Simulation summary

PBEsol run on RbBeP (P63/mmc) finished: lowest Γ-point phonon frequency excluding acoustic modes (imaginary reported as negative) = 58.66 cm⁻¹
r2SCAN run on MgYIr2Ga2 (P-3m1) finished: cell volume per atom = 17.6 Å³ per atom
r2SCAN+D3(BJ) run on SnZrHf2Se8 (P3m1, #156) finished: harmonic mean of the directional hole effective masses = 0.302 m₀
AM05 run on TaMgN2 (R-3m, #166) finished: cell volume per atom = 10.3 Å³ per atom